Q: What does DFT (r2SCAN) give for Mg6AgZn2 (P-3m1)?
A: The Re ε_r at 633 nm wavelength is -32 and the imaginary permittivity ε″ at 633 nm is 19.

Task: estimate the DFT (r2SCAN) result for La2Pd3GaSn4 (P-4m2).
Answer: Re ε_r at 633 nm wavelength -3.2 and imaginary permittivity ε″ at 633 nm 20

Q: What does DFT (r2SCAN) give for YbGaGe (P63/mmc)?
A: The Re ε_r at 633 nm wavelength is 8.6 and the imaginary permittivity ε″ at 633 nm is 18.

Task: estimate the DFT (r2SCAN) result for ZrRhGa (P63/mmc).
Answer: Re ε_r at 633 nm wavelength -1.5 and imaginary permittivity ε″ at 633 nm 16

Q: What does DFT (r2SCAN) give for HfNi4B4 (P42/nmc)?
A: The Re ε_r at 633 nm wavelength is 0.47 and the imaginary permittivity ε″ at 633 nm is 23.

Task: estimate the DFT (r2SCAN) result for Zr6NiP2 (P-62m).
Answer: Re ε_r at 633 nm wavelength 1.8 and imaginary permittivity ε″ at 633 nm 20

Task: estimate the DFT (r2SCAN) result for La3Pd5Si (Imma).
Answer: Re ε_r at 633 nm wavelength 1.0 and imaginary permittivity ε″ at 633 nm 18

Task: estimate the DFT (r2SCAN) result for Dy2MgGe2 (P4/mbm).
Answer: Re ε_r at 633 nm wavelength 12 and imaginary permittivity ε″ at 633 nm 18

Q: What does DFT (r2SCAN) give for Ca2YAu6 (C2/m)?
A: The Re ε_r at 633 nm wavelength is -4.3 and the imaginary permittivity ε″ at 633 nm is 15.

Q: What does DFT (r2SCAN) give for Zr7Ag (Fm-3m)?
A: The Re ε_r at 633 nm wavelength is -11 and the imaginary permittivity ε″ at 633 nm is 15.

Q: What does DFT (r2SCAN) give for Pt3Ga4 (C2/m)?
A: The Re ε_r at 633 nm wavelength is -0.65 and the imaginary permittivity ε″ at 633 nm is 19.

Task: estimate the DFT (r2SCAN) result for Sc2AuAl3 (Pmm2).
Answer: Re ε_r at 633 nm wavelength -1.2 and imaginary permittivity ε″ at 633 nm 17

Q: What does DFT (r2SCAN) give for Y3Se2S (P-3m1)?
A: The Re ε_r at 633 nm wavelength is -5.9 and the imaginary permittivity ε″ at 633 nm is 2.3.

Q: What does DFT (r2SCAN) give for SrPd4Bi2 (P42/mnm)?
A: The Re ε_r at 633 nm wavelength is -8.0 and the imaginary permittivity ε″ at 633 nm is 16.

Q: What does r2SCAN+rVV10 give for Y4PTe2S (P2/m)?
A: The Re ε_r at 633 nm wavelength is 2.3 and the imaginary permittivity ε″ at 633 nm is 10.

Q: What does DFT (r2SCAN) give for Nb2AlB6 (P6/mmm)?
A: The Re ε_r at 633 nm wavelength is -1.9 and the imaginary permittivity ε″ at 633 nm is 25.